{"formula": "C2 Cd3 O6(0001) surface", "sg": "R-3c, no. 167", "xc": "r²SCAN", "remark": "perhaps lowered by a distortion", "surface energy σ [J m⁻²]": 0.2}
{"formula": "ordered ScTe0.75Se0.25(2 0 1) surface", "sg": "Cmmm, no. 65", "xc": "r²SCAN", "surface energy σ [J m⁻²]": 0.4}
{"formula": "Ba1 Pd2 Sn1(1 0 2) surface", "sg": "Pnma, no. 62", "xc": "r²SCAN", "surface energy σ [J m⁻²]": 0.8}
{"formula": "N4 Si2 Ti1(11-20) surface", "sg": "R-3, no. 148", "xc": "r²SCAN", "surface energy σ [J m⁻²]": 1.9}
{"formula": "B1 N1 Ti2(2 0 1) surface", "sg": "Pmma, no. 51", "xc": "r²SCAN", "surface energy σ [J m⁻²]": 2.8}
{"formula": "Al1 O3 Rb3(1 1 0) surface", "sg": "C2/m, no. 12", "xc": "r²SCAN", "surface energy σ [J m⁻²]": 0.4}
{"formula": "Al3 Cu1 O6(1 0 0) surface", "sg": "Cm, no. 8", "xc": "r²SCAN+U", "remark": "may be polar", "surface energy σ [J m⁻²]": 0.8}
{"formula": "Si4 W3(0 0 1) surface", "sg": "I4/mmm, no. 139", "xc": "r²SCAN", "surface energy σ [J m⁻²]": 2.6}
{"formula": "As1 Cu1 K2 S4(3 0 1) surface", "sg": "I-4, no. 82", "xc": "r²SCAN", "remark": "perhaps lowered by a distortion", "surface energy σ [J m⁻²]": 0.3}
{"formula": "In2 Mg2 O5(1 2 0) surface", "sg": "Pbam, no. 55", "xc": "r²SCAN", "remark": "may be polar", "surface energy σ [J m⁻²]": 2.0}
{"formula": "ordered Cs0.5Na0.5BaHgTeSeF(0 1 0) surface", "sg": "C2/m, no. 12", "xc": "r²SCAN", "remark": "may be polar", "surface energy σ [J m⁻²]": 0.7}
{"formula": "Ga1 La1 O6 Sr1 Ti1(11-20) surface", "sg": "R3, no. 146", "xc": "r²SCAN", "surface energy σ [J m⁻²]": 1.3}